Computed values

With GGA-PBEsol, we obtain for rhombohedral Y$_{2}$Ni$_{2}$BiSb (yttrium nickel bismuth antimonide) (space group R3m, rhombohedral) (under biaxial strain of -3% in the (0001) plane) a V/N of 20.4 Å3/atom.
Calculations on Ga$_2$AlInO$_6$ (space group R3) with AM05 yield a V/N of 10.2 Å3/atom.
Calculations on trigonal Mg$_{8}$S$_{7}$Se (space group P3m1, trigonal) (uniaxial [1$\bar{1}$00] strain of -0.5%) with HSE06@PBE yield a calculated minimum direct band gap of 3.505 eV.
Calculations on monoclinic Ga$_{5}$InP$_{3}$As$_{3}$ (space group Pm, monoclinic) (uniaxial [001] strain of +1%) with GGA-PBEsol yield a calculated band-gap energy of 0.55 eV.
Calculations on a sheet of CaCdCl4 (+3% uniaxial strain in its plane, at right angles to a shortest lattice vector, other dimensions held) with GGA-PBE yield an ionization energy of 8.02 eV.
Measurements on AlSb (F-43m) find a Poisson's ratio of 0.26 (polycrystal, 298 K), a Knoop hardness of 4 GPa, a longitudinal speed of sound of 4.85 km/s (298 K), a transverse speed of sound of 2.84 km/s and a Debye temperature of 292 K (zincblende, 300 K). With r²SCAN, we obtain for AlSb (space group F-43m) a ν$_{VRH}$ of 0.258, a H$_{V}$ (empirical estimate) of 4.883 GPa, a polycrystalline P-wave velocity of 4.869 km/s, a speed of sound (shear waves, polycrystal) of 2.782 km/s and a Debye temperature from elastic constants of 297.7 K.
With GGA-PBEsol, we obtain for O3-NaCoO2 (space group R-3m) (+3% uniaxial strain along [1-100]) (remark: doubtful) a ⟨ε$_{∞}$⟩ of 8.523 and a long-wavelength refractive index n$_{∞}$ averaged over polarisation directions of 2.920.
Calculations on monoclinic Ta$_{3}$NbTi$_{2}$C$_{6}$ (tantalum niobium titanium carbide) (space group Pm, monoclinic) with SevenNet-l3i5 (machine-learned potential) yield a V/N of 10.9 Å3/atom.
With SCAN, we obtain for rhombohedral Pb$_{2}$SSe (space group R$\bar{3}$m, rhombohedral) (remark: doubtful: it includes the strain energy of another functional's geometry) an energy difference ΔE with respect to the R3m phase of -241.6 meV/atom.
Calculations on Sn2GeSi5 (space group Cm) with GFN1-xTB (tight binding) yield a Voigt–Reuss–Hill shear modulus of 30.68 GPa and a Young's modulus E in the Hill approximation of 76.92 GPa.
With GGA-PBEsol, we obtain for orthorhombic PtPdSi (platinum palladium silicide) (space group Amm2, orthorhombic) (under biaxial strain of +0.8% in the (001) plane) a lattice constant a of 3.582 angstrom, a b lattice parameter of 11.15 angstrom, a c of 6.406 angstrom, a density of 12.83 g/cm^3, a mean nearest-neighbour (NN) spacing of 2.436 angstrom and a distance from palladium to the closest atom in its first coordination shell of 2.382 angstrom.
With SevenNet-0 (machine-learned potential), we obtain for hexagonal TaSiC$_{2}$ (space group P6$_{3}$mc, hexagonal) a ΔE$_{f}$ of -0.12 eV atom⁻¹.